{"compound": "Ru4Sn3Ti", "space_group": "I4/mmm", "method": "HSE06", "calculated band gap with spin-orbit coupling [eV]": 0.00}
{"compound": "InN2Y3", "space_group": "P6_3/mmc", "method": "HSE06", "calculated band gap with spin-orbit coupling [eV]": 0.00}
{"compound": "MoPt5V4", "space_group": "P4/mmm", "method": "r2SCAN", "calculated band gap with spin-orbit coupling [eV]": 0.00}
{"compound": "La2Ir4Ga3Al", "space_group": "P-4m2", "method": "r2SCAN", "calculated band gap with spin-orbit coupling [eV]": 0.00}
{"compound": "Ir3Sc", "space_group": "I4/mmm", "method": "r2SCAN", "calculated band gap with spin-orbit coupling [eV]": 0.00}
{"compound": "VIrPt2", "space_group": "Ama2", "method": "r2SCAN", "calculated band gap with spin-orbit coupling [eV]": 0.00}
{"compound": "Au2SrTe2", "space_group": "P-3m1", "method": "r²SCAN+rVV10", "calculated band gap with spin-orbit coupling [eV]": 0.00}
{"compound": "Al2O9Sr4Tl", "space_group": "I4/mmm", "method": "r2SCAN", "calculated band gap with spin-orbit coupling [eV]": 0.00}
{"compound": "Ta2NbGe", "space_group": "Cmcm", "method": "r2SCAN", "calculated band gap with spin-orbit coupling [eV]": 0.00}
{"compound": "InSbTe2", "space_group": "P2_1/m", "method": "HSE06", "calculated band gap with spin-orbit coupling [eV]": 0.00}
{"compound": "Ba3Bi2O", "space_group": "Cmcm", "method": "HSE06", "calculated band gap with spin-orbit coupling [eV]": 0.00}
{"compound": "Al3Ta5", "space_group": "Cmmm", "method": "r2SCAN", "calculated band gap with spin-orbit coupling [eV]": 0.00}
{"compound": "ErV6Sn6", "space_group": "P6/mmm", "method": "r2SCAN", "remark": "4f levels left out", "calculated band gap with spin-orbit coupling [eV]": 0.00}
{"compound": "Te6TiV2", "space_group": "C2/m", "method": "r²SCAN+rVV10", "calculated band gap with spin-orbit coupling [eV]": 0.00}
{"compound": "HfRhRuTi", "space_group": "F-43m", "method": "r2SCAN", "calculated band gap with spin-orbit coupling [eV]": 0.00}
{"compound": "In11Ir6La5", "space_group": "Cmmm", "method": "r2SCAN", "calculated band gap with spin-orbit coupling [eV]": 0.00}
{"compound": "O12TeW3", "space_group": "P1", "method": "HSE06", "calculated band gap with spin-orbit coupling [eV]": 3.32}
{"compound": "Hf2MnRh", "space_group": "P4/mmm", "method": "r2SCAN", "calculated band gap with spin-orbit coupling [eV]": 0.00}
{"compound": "CdMg6O8Zn", "space_group": "P4/mmm", "method": "HSE06", "calculated band gap with spin-orbit coupling [eV]": 2.96}
{"compound": "Ca10AlTi8TaSi10O50", "space_group": "P-1", "method": "HSE06", "calculated band gap with spin-orbit coupling [eV]": 4.54}
{"compound": "AuGeSc", "space_group": "P-62m", "method": "HSE06", "calculated band gap with spin-orbit coupling [eV]": 0.00}
{"compound": "MnPt6Zr", "space_group": "P4/mmm", "method": "r2SCAN", "calculated band gap with spin-orbit coupling [eV]": 0.00}
{"compound": "IrTe8Ti3", "space_group": "R-3m", "method": "r²SCAN+rVV10", "calculated band gap with spin-orbit coupling [eV]": 0.00}
{"compound": "BiCa4NSb", "space_group": "I4mm", "method": "r²SCAN+rVV10", "calculated band gap with spin-orbit coupling [eV]": 0.00}